First-principles data

r2SCAN with HSE06 band edges predicts that the La$_2$Ni$_3$/diamond(100) interface (remark: this method failed its lab check) has an n-type Schottky barrier height of 4.11 eV and a p-type Schottky barrier height of 1.18 eV.

HSE06+SOC predicts that the GaSb/In$_x$Al$_{1-x}$Sb (x = 0.25) interface on a (001) GaSb substrate has a conduction band offset (second layer relative to the first layer) of 0.435 eV, a valence band offset (first layer relative to the second layer) of 0.239 eV, a theoretical band gap of the first layer of 0.589 eV and a theoretical band gap of the second layer of 1.262 eV.

r2SCAN+rVV10 gives tetragonal PtS(101) deposited on orthorhombic Cs$_2$S$_3$(010) a work of separation (WoS) of 0.63 J m⁻², a minimum distance across the interface d$_{min}$ of 2.36 Å and an interfacial dipole of 2.89 eV.

r2SCAN+rVV10 with HSE06 band edges predicts that tetragonal MnO$_2$(110) deposited on cubic CdSe(110) has a valence band offset (film relative to the substrate) of -1.10 eV and a conduction band offset (film relative to the substrate) of -0.72 eV.

r2SCAN+rVV10 gives face-centered cubic Ac(111) deposited on hexagonal Ru(0001) a work of separation (WoS) of 3.31 J m⁻², a minimum distance across the interface d$_{min}$ of 2.76 Å and a contact potential difference Φ(film) − Φ(substrate) of -2.01 eV.

r²SCAN gives crystalline V$_3$HfC$_4$ in contact with a-HfSiO$_4$, with 2 interfacial O atoms per nm² (remark: a learned potential made the glass; this method failed its lab check) a WF_eff of 5.275 eV.

r2SCAN+rVV10 predicts that α-Co$_2$Si(001) deposited on matlockite-type PbBrF(001) (remark: this method failed a lab check: work of separation) has a work of separation (WoS) of 0.65 J m⁻².

HSE06+SOC predicts that Cd0.9375Mg0.0625S0.5Te0.5/Hg0.125Mg0.875Se on GaSb(001) has a conduction band offset (second layer relative to the first layer) of 0.285 eV, a valence band offset (first layer relative to the second layer) of 0.826 eV, a theoretical band gap of the first layer of 1.411 eV and a theoretical band gap of the second layer of 2.522 eV.

HSE06+SOC gives the CdS$_{1-x}$Se$_x$ (x = 0.625)/In$_x$Al$_{1-x}$As (x = 0.8125) interface on a (110) InAs substrate (remark: this method failed a lab check: barrier for electrons) a conduction band offset (second layer relative to the first layer) of -0.076 eV.

r2SCAN+rVV10 gives NiGe(210) covered by Cd(0001) an interfacial cleavage energy of 1.60 J m⁻², a work of adhesion (lesser of the work of separation and twice the metal surface energy) of 0.92 J m⁻², a wetting angle of 0 ° and an interfacial separation of 1.87 Å.

r2SCAN+rVV10 with HSE06 band edges gives the rhombohedral Y$_2$C(0001)/trigonal CuScS$_2$(11-20) contact (remark: this method failed a lab check: a barrier's change between two metals on one substrate) an n-type Schottky barrier height of 0.28 eV and a p-type Schottky barrier height of 1.57 eV.

r2SCAN+rVV10 with HSE06 band edges gives the hexagonal Nb$_3$Se$_4$(10-10)/cubic CaTe(100) contact (remark: this method failed a lab check: a barrier's change between two metals on one substrate) an n-type Schottky barrier height of 0.67 eV and a p-type Schottky barrier height of 1.36 eV.

r2SCAN with HSE06 band edges gives the Mg$_2$La/3C-SiC(100) interface (remark: this method failed its lab check) an n-type Schottky barrier height of 0.36 eV and a p-type Schottky barrier height of 1.86 eV.

r²SCAN predicts that PdAs2 on Ge(111) has an interfacial energy of 0.50 J m⁻².

r2SCAN+rVV10 gives hexagonal Zr(0001) deposited on tetragonal TiAl(101) a work of separation (WoS) of 3.61 J m⁻², a minimum distance across the interface d$_{min}$ of 2.73 Å and a contact potential difference Φ(film) − Φ(substrate) of -0.02 eV.

r2SCAN with hybrid band edges gives a-B$_2$Si$_2$O$_7$/ML MoS$_2$ (remark: a learned potential made the glass; this method failed its lab check) a conduction band offset (insulator relative to the semiconductor) of 3.358 eV and a valence band offset (semiconductor relative to the insulator) of 4.98 eV.

r2SCAN+rVV10 with HSE06 band edges predicts that Nb$_2$O$_5$(111) covered by Mg(0001) has an n-type Schottky barrier height of 0.23 eV.

r2SCAN+rVV10 predicts that hexagonal BN(0001) deposited on monoclinic Y$_2$Si$_2$O$_7$(110) has a work of separation (WoS) of 0.37 J m⁻², a minimum distance across the interface d$_{min}$ of 2.72 Å and an interfacial dipole of -0.37 eV.

r2SCAN+rVV10 gives I-42d ZnGeAs2(100) on I-42d MgGeP2(001) (remark: not checked against measurements) a valence band offset (film relative to the substrate) of 0.66 eV and a conduction band offset (film relative to the substrate) of -0.43 eV.

r2SCAN+rVV10 with HSE06 band edges gives cubic ZnTe(110) deposited on orthorhombic GdAlO$_3$(001) (remark: 4f levels left out) a valence band offset (film relative to the substrate) of 3.19 eV and a conduction band offset (film relative to the substrate) of -1.61 eV.

r2SCAN+rVV10 predicts that B1 TbTe(100) deposited on hexagonal MnTe(11-20) has a minimum distance across the interface d$_{min}$ of 3.15 Å and an interfacial dipole of -0.82 eV.

r2SCAN+rVV10 with HSE06 band edges gives ZnO(10−10) covered by Ca(111) an n-type Schottky barrier height of -0.71 eV.

r2SCAN+rVV10 with HSE06 band edges predicts that the orthorhombic BaPd(010)/ε-GaSe(0001) contact (remark: this method failed a lab check: a barrier's change between two metals on one substrate) has an n-type Schottky barrier height of 0.03 eV and a p-type Schottky barrier height of 1.75 eV.

r2SCAN+rVV10 with HSE06 band edges predicts that Pm-3m ZrRh3(100) on P4mm BaTiO3(100) (remark: this method failed a lab check: a barrier's change between two metals on one substrate) has an n-type Schottky barrier height of 0.22 eV and a p-type Schottky barrier height of 3.06 eV.